crystal & space group & system & observed & method & remark & result \\
\hline
PuAl4 & I4/mmm & - & - & r2SCAN & - & volume per atom 20 Å^3/atom \\
Tl2Cu2ThSe4 & C2/m & - & - & r2SCAN+rVV10 & - & magnetic moment 0.0 μB per atom \\
colquiriite-type LiCaGaF6 & - & - & - & r2SCAN & - & E_f -3.4 eV atom⁻¹ \\
orthorhombic NaOH & - & - & - & HSE06 & - & calculated VBM–CBM gap 5.0 eV \\
KPdTe & P4/nmm & (100) facet & - & r2SCAN+rVV10 & - & γ_surf 0.3 J/m² \\
SnSe, doped with 10^18.5 cm⁻³ Ag, grown at 700 °C with anion share 1 & - & - & - & our DFT code (r2SCAN) & - & log₁₀(p/cm⁻³) 20.40; log10 of the compensating charge concentration in cm⁻³ 15.65; dopant supersaturation -0.343 eV \\
PtIn2 & I4/mcm & (110) facet & - & PBE & - & γ_surf 0.6 J/m² \\
crystal of GaAs grown at anion share 0.8 and a temperature of 950 °C, with beryllium doping of 10^19.2 per cm³ & - & - & - & our DFT code (r2SCAN) & - & log₁₀(p/cm⁻³) 19.20; log10 of the compensating charge concentration in cm⁻³ 15.95; common logarithm of the solubility per cubic centimeter 20.55; dopant supersaturation -0.731 eV \\
CuTe2Cl & P2_1/c & - & - & r2SCAN+rVV10 & - & magnetic moment 0.0 μB per atom \\
TiCo2Ni & P4/mmm & - & - & r2SCAN & - & D_calc 8.06 g/cm^3; cohesive energy 4.97 eV atom⁻¹; D(EF) 0.532 per eV per atom \\
Si(111) with 1/3 ML each of H, OH and SH under −2% strain & - & - & - & PBEsol & counted from the hydrogen-terminated face & change in surface stress 0.244 N/m \\
Pa3Bi & I4/mmm & (001) surface & - & r2SCAN+rVV10 & - & γ_surf 1.6 J/m² \\
LaTeF & P-6m2 & - & - & r2SCAN & - & volume per atom 24 Å^3/atom \\
AgSbTe2 & P4/mmm & - & AgSbTe2 (Fm-3m): formation enthalpy = -44.5 kJ/mol (298 K, EMF) & r2SCAN+rVV10 & - & E_f 0.0 eV atom⁻¹ \\
GaP with 1×10¹⁵ cm⁻³ Cd at +0.39% strain & - & - & - & VASP (PBEsol) & the next with an even envelope & energy separation to the next level 20.2 meV \\
CeTe & Fm-3m & (100) surface & - & PBE & - & γ_surf 0.4 J/m² \\